Calculated properties

SrCdGeCl₆ in P4₂nm, No. 102 was studied in r2SCAN+rVV10, where its n-type DOS effective mass equals 3.6 mₑ, its conduction-band effective DOS at 300 K equals 1.7e+20 cm⁻³, its energy distance from the lowest conduction band to the next equals 0.32 eV, its hole effective mass m_p* equals 2.1 mₑ, its DOS effective mass m*_DOS (holes) equals 11 mₑ and its effective density of states for holes at T = 300 K equals 8.9e+20 cm⁻³.
Within r²SCAN, Ni₃Rh₂Se₈ in C2/m, No. 12 is found to have an average partial charge on nickel by Bader partitioning of 0.53 e, an average partial charge on rhodium by Bader partitioning of 0.30 e and an average partial charge on selenium by Bader partitioning of -0.27 e.
La2Cu(SeO3)4 in P21/c was studied in r²SCAN, where its valence-band separation E_v1 − E_v2 within the VBM spin channel equals 0.47 eV.
Hf₃SnB in Cmcm, No. 63 was studied in r²SCAN, where its plasma energy ħω_p equals 4.12 eV, its v_F,rms equals 5.24 ×10⁵ m/s, its bulk resistivity × electron mean free path equals 15.5 ×10⁻¹⁶ Ω m², its lowest Drude plasma frequency equals 2.92 eV, its largest intraband plasma frequency equals 5.74 eV and its resistivity–mean free path product along the best axis equals 8.28 ×10⁻¹⁶ Ω m².
Within GW (G₀W₀@r2SCAN), MgHfO₃ in R3̄, No. 148 is found to have a calculated band gap E_g of 7.62 eV.
AsOF₃ in P1, No. 1 was studied in r2SCAN+rVV10 shifted to the HSE06 gap, where its energy at which direct absorption first reaches 1 per micrometre equals 6.08 eV, its calculated excess of the optical onset over the energy gap equals 0.18 eV, its energy at which direct absorption first reaches 10 per micrometre equals 6.87 eV, its α_direct at λ = 589 nm equals 0.00 per μm and its ideal solar cell efficiency for a 0.5 μm thick absorber with direct absorption only equals 0.0 %.
SrCrF₅ in C2/c, No. 15 was studied in r2SCAN+U, where its electron effective mass m* equals 2.10 mₑ.
Within r²SCAN, MgTiIn2 in P4/mmm is found to have an EFG V_zz (Mg) of -0.09 ×10²¹ V/m², an EFG asymmetry parameter η at the Mg site of 0.99, a Mg quadrupolar coupling magnitude of 0.439 MHz, a Mg NQR frequency ν_NQR (highest line) of 0.116 MHz, an EFG V_zz (Ti) of -2.54 ×10²¹ V/m² and an EFG asymmetry parameter η at the Ti site of 0.39.
Within r²SCAN, K2Na2OsO6 in C2/m is found to have a heat of formation of -1.54 eV/atom.
Ta₂CuGa₃ in P6₃/mmc, No. 194 was studied in r²SCAN, where its absorption cross section per unit volume of a small sphere in water from 400 to 700 nm equals 11 μm²/μm³ and its absorption cross section per unit volume of a small sphere in water from 700 to 1350 nm equals 4.5 μm²/μm³.
Y₈GeP₃Te₄ in R3̄m, No. 166 was studied in r2SCAN+rVV10, where its ε_2^inter(3 eV) equals 8.3 and its ε_2^inter(5 eV) equals 10.
Within r²SCAN, AuRhTeO₆ in P3̄1c, No. 163 is found to have an atomic volume of 11.9 Å3/atom.
CuAlGeS4 in I-4 was studied in r²SCAN, where its stiffness coefficient c16 equals -0.4 GPa.
Within r²SCAN, Mg₂RhIn in I4̄m2, No. 119 is found to have a Bader volume averaged over Mg sites of 6.1 Å^3, a Bader volume averaged over Rh sites of 30.7 Å^3 and a Bader volume averaged over In sites of 27.2 Å^3.
Mg₂Pd₅In in Pbam, No. 55 was studied in r²SCAN, where its average partial charge on magnesium by Bader partitioning equals 1.61 e, its average partial charge on palladium by Bader partitioning equals -0.75 e and its average partial charge on indium by Bader partitioning equals 0.52 e.
Within r²SCAN, Ta₂Co in I4/mcm, No. 140 (remark: metallic, and in good metals electrons carry most of the heat) is found to have an electronic thermal conductivity κ_e at 300 K estimated using the Wiedemann-Franz law of 15 W/m·K, a K/G of 2.88, a longitudinal wave speed c_L of 4.77 km s⁻¹, a sound velocity v_T (shear mode) of 2.33 km s⁻¹, an average elastic wave velocity v_m of 2.61 km s⁻¹, a Debye temperature θ_D of 313 K and a κ_L,min of 0.85 W/m·K.
Eu₇H₁₂Br₂ in P6̄, No. 174 was studied in r²SCAN, where its atomic volume equals 15.3 Å3/atom.
Within r²SCAN, Ag2F5 in C2/c is found to have a plasma energy ħω_p of 1.89 eV, a v_F,rms of 2.62 ×10⁵ m/s, a bulk resistivity × electron mean free path of 37.3 ×10⁻¹⁶ Ω m², a lowest Drude plasma frequency of 1.03 eV, a largest intraband plasma frequency of 2.65 eV and a resistivity–mean free path product along the best axis of 19.9 ×10⁻¹⁶ Ω m².
Within r²SCAN, MgAu2Al in P4/mmm is found to have a reflectance at a wavelength of 450 nm of 82 %, a reflectance at a wavelength of 550 nm of 85 %, a reflectance at a wavelength of 633 nm of 84 % and a reflectance at a wavelength of 650 nm of 83 %.
Within r²SCAN, Li2BaP2O7 in C2/c is found to have a heat of formation of -2.77 eV/atom.
Na3Mn2PuO6 in C2/m was studied in r2SCAN+U, where its atomic volume equals 12.3 Å3/atom.
Within r2SCAN+rVV10 shifted to the HSE06 gap, CsNaTiS₃ in C2/c, No. 15 is found to have a static index of refraction (electronic only) of 2.28, a high-frequency dielectric constant of 5.18, an index of refraction at 589 nm of 2.54, a birefringence Δn at long wavelengths of 0.223, a birefringence Δn at 589 nm of 0.426 and an energy at which direct absorption first reaches 1 per micrometre of 2.33 eV.
Hf₃NbAl₂ in P3̄m1, No. 164 was studied in r²SCAN, where its heat of formation equals -0.33 eV/atom.
Within r2SCAN+U, Tl₃CeBr₆ in P2₁/c, No. 14 is found to have a per-atom electron population of the occupied Br(4p) states of 5.4 and a VBM-referenced center of mass of the occupied Br 4p partial DOS of -2.26 eV.
Within r²SCAN, MgTiIrIn in P4mm, No. 99 is found to have a stiffness coefficient c11 of 226 GPa, a stiffness coefficient c12 of 49.5 GPa, a stiffness coefficient c13 of 68.4 GPa, a stiffness coefficient c33 of 102 GPa, a stiffness coefficient c44 of 60.7 GPa and a stiffness coefficient c66 of 75.5 GPa.
Within r2SCAN+rVV10, RbEuI₃ in Cmcm, No. 63 is found to have an electron effective mass m* of 0.62 mₑ.
Ti₂FeNiPt₂Al₂ in P4̄m2, No. 115 was studied in r²SCAN, where its calculated band gap E_g equals 0.00 eV.
AcBN₂ in P1̄, No. 2 was studied in r²SCAN, where its heat of formation equals -1.50 eV/atom.
Within r²SCAN, La₂Ni₄ZnSn₃ in P4̄m2, No. 115 is found to have a Zn quadrupolar coupling magnitude of 10.3 MHz and a Zn NQR frequency ν_NQR (highest line) of 3.09 MHz.
brannerite-type ThTi₂O₆ was studied in r²SCAN, where its calculated minimum direct band gap with spin-orbit coupling equals 3.60 eV.
PaU₂S₆ in Immm, No. 71 was studied in r²SCAN, where its transport spin polarization P_t equals 100 %.
C₁₄H₁₀Cl₂N₄ in C2/c, No. 15 was studied in r2SCAN+rVV10 shifted to the HSE06 gap, where its static index of refraction (electronic only) equals 1.83, its high-frequency dielectric constant equals 3.36, its index of refraction at 589 nm equals 1.89, its birefringence Δn at long wavelengths equals 0.248, its birefringence Δn at 589 nm equals 0.285 and its Abbe no. equals 21.